Simulation summary

Formula  Space group  Case  Functional  Result
PdSeS  P2_1/c  -0.5% uniaxial strain along [001]  rVV10  longest distance from S to its first shell of neighbours 2.419 Å; mean transverse strain 0.098 %
W3ReS2Se6  P3m1  -  PBE+D3(BJ)  volume 19.0 Å³ per atom